Simulation summary

With vdW-DF2, we obtain for tetragonal SrPtGa3 (I4mm) a volume of 23.4 Å³ per atom.

Calculations on NaAgCl2 (P-4m2) with AFQMC yield an E_coh per atom of 2.966 eV atom⁻¹.

With MS2, we obtain for hexagonal YHg2 (P6/mmm) a density of electronic states g(E) within roughly 0.2 eV on either side of the Fermi level of 0.602 states/eV per atom and an average vF of 5.945 10⁵ m/s.

With rMS-RPBEl, we obtain for BaMg2PtAu (I4mm) a volume of 24.3 Å³ per atom.

Calculations on tetragonal Mg3Cu2In (P4/mmm) (+1.5% biaxial strain in the (001) plane) with HSE12 (remark: doubtful: this method may have relaxed the cell to another structure than the given one) yield a strain-induced change in total energy of 2.947 meV/atom and an average in-plane stress (tensile positive) of 1.410 GPa.

Calculations on cubic Sc2HgIn (Fm-3m) with GGA-PBEsol (remark: without LO-TO splitting) yield an ω_max(Γ) of 198 cm^-1.

Calculations on ZnIr2Ga (Fm-3m) (on the lattice of ZnCo2Ga) with GGA-PBEsol yield a minimum optical phonon frequency ω_min at the Γ point (imaginary modes negative) of 208.6 cm^-1.

Calculations on SrBr3 (P-1) with r²SCAN+SOC yield a volume of 36.1 Å³ per atom.

Calculations on rhombohedral LiCdAs (R-3m) with LAK yield a theoretical smallest valence-to-conduction band gap at the same k-point of 0.792 eV.

Calculations on monoclinic ordered Sc0.5In0.5WN3 (Pm) with HSEsol yield a theoretical smallest valence-to-conduction band gap at the same k-point of 2.557 eV.

Calculations on cubic Ca2Si (dicalcium silicide) (Fm-3m) (+4.5% uniaxial strain along [001], other dimensions held) with HSE06 hybrid DFT yield a theoretical band gap Eg of 0.94 eV. In experiments on unstrained Ca2Si (Pnma), the band gap is 0.9 eV (298 K, from conductivity slope or optical absorption edge, not stated which).

With r²SCAN+D3(BJ), we obtain for rhombohedral CsK2BiF6 (R3) (at 1.5 GPa) a mean electronic dielectric constant ε∞ of 2.235, a polarization-averaged long-wavelength refractive index of 1.495 and a birefringence Δn (ne − no) of -0.024.